{"formula": "2H-MoS2", "sg": "P63/mmc", "case": "C on S's site next to Re on Mo's site, 2H polytype, at the measured lattice, charge +1, Cs symmetry, local vibrational mode: the 2nd highest of 3, mainly a stretch of Re-C", "xc": "RPBE", "harmonic wavenumber [cm^-1]": 615}
{"formula": "rutile tin(IV) oxide", "case": "nearest-neighbor F_O–In_Sn pair, lowest-energy configuration for each charge state", "xc": "DD-r2SCAN", "remark": "not checked against measurements", "charge-state +1 relaxation volume, Fermi level pinned to the valence band edge [Å³]": 5.5, "relaxation volume (charge state +1, electron reservoir at the CBM) [Å³]": 14.1}
{"formula": "monoclinic HfO2", "sg": "P21/c", "case": "C on O's site next to La on Hf's site, charge +3, on the O site with 3 Hf at 2.04 to 2.14 Å, atom: Hf with 6 O at 2.07 to 2.22 Å and 1 C at 2.38 Å, 2.2 Å from the defect", "xc": "r²SCAN", "Hf Bader charge q (ground state) [e]": 2.59, "change in Hf Bader charge relative to the perfect crystal [e]": -0.06}
{"formula": "Si–N bond cleavage by F⁻ in the silicon nitride cluster model SiF₃-NHSiH₃ in aqueous solution", "case": "associative alternative to the lowest reaction path identified, at 1 M etchant with 6 more explicit waters", "xc": "PBE0-D3(BJ)/SMD//B3LYP-D4", "remark": "this method missed its lab check; ωB97M-V's Si-N barriers are far below those from measured etch rates", "ΔG‡ at 25 °C (maximum rise in G from the reactants or any prior minimum) [kJ mol⁻¹]": 30.5}
{"formula": "O_2Ge≡Si• center near the SiO₂/Ge(001) interface", "case": "1.1 Å into the amorphous SiO2 from interface 2, total charge 0, reaction: Si• + H2 → Si-H + H", "xc": "r²SCAN", "remark": "one path at one site in one model; the bonds that change differ from those named; an end point may not be fully relaxed; the same calculation in HSE06 missed its lab check", "reaction energy from isolated reactants to isolated products [eV]": 0.90}
{"formula": "a single Zr adatom at a close-packed step of Cu(100)", "xc": "transition-state theory on RPBE with r2SCAN+rVV10's prefactor", "remark": "the same calculation in r2SCAN+rVV10 missed its lab check on barriers; the adatom is metastable, as it's lower once it enters or rearranges the surface; the prefactor is assumed, and may be tenfold off", "per-path rate constant for interlayer exchange down the step at 25 °C [s⁻¹]": 1.8e+09, "per-path rate constant for interlayer exchange down the step at 100 °C [s⁻¹]": 7.9e+09, "per-path rate constant for interlayer exchange down the step at 250 °C [s⁻¹]": 4.3e+10, "per-path rate constant for interlayer exchange down the step at 400 °C [s⁻¹]": 1.1e+11}
{"formula": "hexagonal gallium mononitride", "case": "nearest-neighbor P_N–Va_Ga pair, spin-polarized, total moment 1 μB at charge state -2 and 0 μB at charge state -3", "xc": "HISS", "remark": "the same atoms are lower as another defect; such values missed their lab check", "relaxation energy in charge state -2, from the equilibrium geometry of charge state -3 [eV]": 0.55, "Huang–Rhys factor in charge state -2, starting from the geometry of charge state -3": 14, "effective phonon energy ħΩ in charge state -2, along the -2/-3 configuration coordinate [meV]": 32, "relaxation energy in charge state -3, from the equilibrium geometry of charge state -2 [eV]": 0.57, "Huang–Rhys factor in charge state -3, starting from the geometry of charge state -2": 15, "effective phonon energy ħΩ in charge state -3, along the -2/-3 configuration coordinate [meV]": 32}
{"formula": "Ta₂C (ditantalum carbide)", "sg": "P-3m1", "case": "Na diffusion via vacancies, replacing tantalum, with a tantalum-site vacancy as its partner", "xc": "r²SCAN", "remark": "not checked against measurements", "impurity–vacancy binding energy (positive if attractive) [eV]": 1.35}
{"formula": "a single Au adatom on monolayer 1T-HfS2", "xc": "r2SCAN+rVV10", "remark": "may depend on the cell and k-mesh", "closest S separation at the energetically most favourable adsorption site [Å]": 2.26, "elevation above the unadsorbed surface's outermost atom at the energetically lowest site [Å]": 0.71, "Bader charge at the preferred adsorption site [e]": 0.05, "magnitude of the adatom's Hirshfeld magnetic moment (spin only) at the lowest-energy site [Bohr magnetons]": 0.00}
{"formula": "(101)-oriented alpha-cristobalite SiO₂ with 4.9 Q3 Si-OH surface sites per nm²", "case": "band of the bend of CH bonded to two C and Hf (mixed with the C-C stretch of CH bonded to two C and Hf; the 3rd highest in wavenumber of 6 such; 4 modes per cell) at the reacting site after the step O-H* + HfCp2Cl2 → O-Hf(C5H5)2Cl* + HCl, computational cell 1.6 nm² in area", "xc": "r2SCAN+rVV10", "remark": "such values missed their lab check in r2SCAN+rVV10; the product may have lower forms", "lowest harmonic frequency in the band [cm^-1]": 1081, "ν̃_harm of the band's highest-wavenumber component [cm^-1]": 1092}
{"formula": "amorphous 3:1:1 indium-gallium-zinc oxide", "case": "O atom (bonded to 3 In; 2.84 Å from the defect) at an O vacancy with one H 2.9 Å away (charge -1; as H on metal; the missing O was bonded to 2 In, 1 Ga and 1 Zn; the metals nearest to the vacant site are In at 1.4 Å, Ga at 1.7 Å, In at 2.5 Å, Zn at 2.5 Å and In at 3.6 Å)", "xc": "r²SCAN", "remark": "such values missed their lab check; a learned potential made the glass; metals trap two of the electrons, and in HSE06 such forms are almost never as stable as charge +1", "oxygen-17 quadrupolar coupling C_Q [MHz]": 5.34, "asymmetry ηQ of the quadrupole coupling tensor": 0.66}
{"formula": "amorphous In2O3", "case": "O atom (bonded to 4 In; 2.85 Å from the defect) at interstitial H (charge -1; as a hydroxyl; nearest metals In at 2.6 Å, In at 2.7 Å, In at 2.7 Å, In at 2.7 Å and In at 2.9 Å)", "xc": "HSE06 on r2SCAN geometries", "remark": "such values missed their lab check; a learned potential made the glass; it may ionize in a larger cell; metals trap two of the electrons, and in HSE06 such forms are almost never as stable as charge +1", "oxygen-17 quadrupolar coupling C_Q [MHz]": 1.36}